First-principles data

A C atom (bonded to 3 H and C) of intact adsorbed EtSH on amorphous HfO2 with 6.7 OH per nm² (coverage 0.84 per nm²) was studied in r²SCAN ΔSCF on r²SCAN+rVV10 geometries (remark: its lab check passed, but had no case like this; one small patch, and a learned potential made the glass), where its core-level C 1s binding energy (from the vacuum level of the adsorbate-free surface, calibrated to one measured line) equals 289.74 eV.
Within HSE06 on r²SCAN geometries, a Ga atom (neighbours O at 1.87, 1.88, 1.95 and 1.97 Å; nearest metal Ga at 2.87 Å; 1.78 Å from the defect) at an O vacancy (charge +1; the missing O was bonded to 3 Ga; nearest metals Ga at 1.8 Å, Ga at 1.8 Å, Ga at 2.0 Å, Ga at 3.3 Å and Ga at 3.5 Å) in amorphous ternary oxide containing indium and gallium in a mole ratio of 1 to 5 (remark: a learned potential made the glass; this form is never the stable one in HSE06) is found to have a net s spin on the atom (in its PAW sphere) of 0.009 electrons, a net p spin on the atom (in its PAW sphere) of 0.016 electrons and a net d spin on the atom (in its PAW sphere) of 0.007 electrons.
Within ωB97X-D3(BJ), the gas-phase abstraction Pt(MeCp)(CH3)3 + CH3 → Pt(cyclo[C(CH2)CHCHCHCH])(CH3)3 + CH4 is found to have a C-H distance (reacting bond in the first reactant) of 1.10 Å, a C-H Mayer bond order (reacting bond in the first reactant) of 0.95, a Hirshfeld charge on the Pt in the first reactant of 0.49 e and a Hirshfeld charge on the C at the reaction site in the first reactant of -0.11 e.
Within HSE06-D3//r²SCAN+rVV10, O2 adsorbed on bare rutile TiO2(110) (coverage 0.87 per nm², intact) (remark: not checked against measurements; depends on the slab's thickness) is found to have an adsorption energy (negative if bound) of -0.20 eV.
Within HSE06-D3(BJ)//r²SCAN+rVV10 with a ωB97M-V cluster correction, the etch step (*Si)Si(OH)3 + H2O(g) → *SiH + Si(OH)4(g) (H2O breaking the last Si-Si back bond; once the site has reacted with 2 H2O) on H/Si0.5Ge0.5(100)-(2×1) at a coverage of one H on each dimer atom (initial-state bond distances at the Si site: 1.63, 1.64 and 1.65 Å to O, 2.36 Å to another Si, with the 2.36 Å bond breaking, surface cell of 1.22 nm²) (remark: r2SCAN+rVV10 missed its lab check on barriers; may include the relief of strain in an etched pit; one random arrangement of the alloy) is found to have a reverse barrier (from the adsorbed products) of 2.68 eV.
the reaction AlH(CH3)2Cl* + Rh(CO)2* → Al(CH3)2Cl* + RhH(CO)2* on RhAl(110) was studied in non-spin-polarized r²SCAN+rVV10//rev-vdW-DF2 (remark: the same calculation in rev-vdW-DF2 missed its lab check; these minima needn't be the lowest), where its forward barrier from the local minimum just before the transition state equals 0.599 eV and its reverse barrier from the local minimum just after the transition state equals 0.591 eV.
Within HSE06 on r²SCAN geometries, an O atom (bonded to 2 Ga and 2 Zn; to 1 In, 2 Ga and 2 Zn without the defect; 3.87 Å from the defect) at an O vacancy (charge 0; the missing O was bonded to 3 In; nearest metals In at 1.8 Å, In at 2.3 Å, In at 2.3 Å, Ga at 3.6 Å and Zn at 3.6 Å) in amorphous InGaZnO4 of low density (5.53 g/cm³) (remark: such values missed their lab check; a learned potential made the glass) is found to have a quadrupole coupling C_Q of ¹⁷O of 3.38 MHz.
The recoil ejection of Al from the surface of bare α-Al2O3(1-102) (1.22 nm² slab at 0 K, Al launched at 19.8 eV along the outward normal from 0.41 Å below the top atom, 5 bonds to substrate O, single run) was studied in r²SCAN molecular dynamics, where its force pulling the Al back (at 4.59 fs) equals 5.25 eV/Å, its force pulling the Al back (at 9.53 fs) equals 7.22 eV/Å, its force pulling the Al back (at 14.11 fs) equals 5.95 eV/Å, its force pulling the Al back (at 20.33 fs) equals 6.00 eV/Å, its force pulling the Al back (at 27.47 fs) equals 2.19 eV/Å and its force pulling the Al back (at 33.87 fs) equals 2.06 eV/Å.
Within RPBE, Ta at the Cu(111)/TaN(0001) coincidence interface with N-terminated WC-type TaN (areal solute density 1/0.66 nm⁻², commensurate 4:3 surface cells, θ = 30°, ε(TaN) = -0.6%, -0.6%) (remark: the same calculation in r2SCAN missed its lab check; an idealized interface, with no sites tried inside the TaN; the two sides sheared, so it depends on the coverage; the fracture surfaces are metastable) is found to have a Rice-Wang change in the work of separation per solute atom (negative if embrittling) (solute on the TaN fracture surface) of 0.25 eV.
the reaction IrI(CO)(g) + e⁻ → Ir(CO)⁻(g) + I(g) was studied in CCSD(T)//ωB97X-D3(BJ) (remark: not checked against measurements; a ground state's spin is unsure), where its thermochemical threshold energy at 0 K equals 0.75 eV.
An In atom (bonded to 6 O at 2.08 to 2.40 Å) in a-InGaZnO (In:Ga:Zn = 5:1:3) (undefected host, quenched structure no. 3) was studied in HSE06 on r²SCAN geometries (remark: such values missed their lab check, which had only other elements; a learned potential made the glass), where its quadrupole coupling C_Q of ¹¹⁵In equals -286 MHz.
Within RPBE on r²SCAN geometries, ruthenium diffusion via vacancies in Ta2C (ditantalum carbide) in P-3m1 (substitutional on the Ta site, paired with V_Ta) (remark: the same calculation in r2SCAN missed its lab check; a structure wasn't relaxed in its final electronic state) is found to have an activation energy of diffusion at a fixed vacancy concentration of 2.42 eV.
Within r²SCAN+rVV10, the etch step (*O)2SiF2 + HCl(g) → (*O)SiClF2 + *OH (HCl breaking the Si-O back bond) on F-terminated α-quartz SiO2(0001) (9.7 F/nm²) (1.44 nm² supercell) (remark: one edge is a state of the slab's back) is found to have a highest occupied level of the slab (before the step, relative to vacuum) of -9.36 eV and a lowest unoccupied level of the slab (before the step, relative to vacuum) of -2.79 eV.
Within LAK on r²SCAN geometries, Si3Ge (space group P-4m2) in which Bi replaces 0.694% of the Si atoms (2.5×10²⁰ cm⁻³) (ordered alloy, periodic array of neutral dopants, site beside 2 Si and 2 Ge, at the undoped r2SCAN lattice, site symmetry mm2, no spin-orbit coupling) (remark: the same calculation in HSE06 missed its lab check; another form is close in energy, and other methods may prefer it) is found to have a calculated change in the band gap (undoped host with as many electrons in jellium) of 0.002 eV.
The band of the Si-H stretch of SiH bonded to four Si (one mode per cell) at the reacting site after the step SiH3CH3(g) → SiH2CH3* + H* (at an adatom and the nearest rest atom (bare Si and bare Si)) on clean Si(111)-2×2 with adatoms (1.5 nm² supercell) was studied in PBEsol (remark: the product may have lower forms), where its harmonic wavenumber equals 2040 cm-1.
Within HSE06 on r²SCAN geometries, a Zn atom (neighbours O at 1.88 and 1.92 Å; nearest metal Zn at 2.70 Å; 1.5 Å from the defect) with the most spin in its sphere at an O vacancy (charge +1; the missing O was bonded to 1 Ga and 2 Zn; nearest metals Zn at 1.5 Å, Zn at 1.8 Å, Ga at 2.9 Å, Zn at 3.0 Å and Zn at 3.5 Å) in amorphous ternary oxide containing gallium and zinc in a mole ratio of 1 to 5 (remark: a learned potential made the glass; it may ionize in a larger cell; this form is never the stable one in HSE06) is found to have a net s spin on the atom (in its PAW sphere) of 0.114 electrons, a net p spin on the atom (in its PAW sphere) of 0.063 electrons and a net d spin on the atom (in its PAW sphere) of 0.001 electrons.